Calculated properties

InCl3 in R-3, P = 3 GPa | r²SCANh | calculated minimum direct band gap: 4.999 eV